Computed values

- tetragonal CdAs2 (#98), (110) in-plane biaxial strain of -4.5%, no out-of-plane cell relaxation: PET-OMat-S (machine-learned potential) (remark: without LO-TO splitting) highest zone-center phonon 256 cm-1
- Zr2Si2TeSe (P4mm): PET-OMAD-S (machine-learned potential) bulk modulus 82 GPa
- tetragonal Ba2CdTe2F2 (#115), using the Ba2ZnTe2F2 cell parameters: WC theoretical smallest direct gap 1.755 eV
- cubic HfOs4Pt (#216): HSE06 formation energy 0.19 eV/atom
- rhombohedral MgTaN2 (#166): PBEsol resistivity times mean free path, ρλ (mean over directions) 11.02 10⁻¹⁶ Ω m², resistivity times mean free path, ρλ (in the basal plane) 8.148 10⁻¹⁶ Ω m², resistivity times mean free path, ρλ (along c) 37.24 10⁻¹⁶ Ω m², Poisson's ratio (Hill average) 0.217, longitudinal speed of sound in a polycrystal 6.883 km/s, transverse speed of sound in a polycrystal 4.136 km/s
- tetragonal Ta2In (#139): HSE06 density of states within about 0.2 eV of the Fermi level 0.519 states/eV per atom, mean Fermi velocity 5.357 10⁵ m/s
- tetragonal Sr3Sc2O5S (#123), (001) in-plane biaxial strain of +2.25%, no out-of-plane cell relaxation: PBEsol energy relative to the unstrained cell 13.42 meV/atom, mean in-plane stress, positive in tension 5.710 GPa
- BaAu3Ga2 (P6/mmm): MACE-MPA-0 (machine-learned potential) volume 22.4 Å³/atom
- monoclinic PdPt7Ge2 (#8): MACE-MPA-0 (machine-learned potential) shear modulus (Hill average) 54.86 GPa, Young's modulus (Hill average) 151.1 GPa, highest zone-centre vibration of the computed cell 246.5 cm⁻¹, energy of mixing from Pd4Ge and Pt4Ge in the Cmmm structure -6.593 meV/atom, Poisson's ratio (Hill average) 0.377, longitudinal speed of sound in a polycrystal 4.128 km/s
- monoclinic In2Ge2S7 (#12): PBEsol lowest optical phonon at the zone centre (negative if imaginary) -189.1 cm⁻¹
- cubic Ir7Rh (#225): PBEsol density of states within about 0.2 eV of the Fermi level 0.952 states/eV per atom, shear modulus (Hill average) 237.0 GPa, Young's modulus (Hill average) 587.9 GPa, elastic constant C11 630.2 GPa, elastic constant C12 250.5 GPa, elastic constant C44 274.9 GPa
- orthorhombic CsCa2TaO5 (#71), using the RbCa2TaO5 cell parameters: LDA theoretical band gap 3.14 eV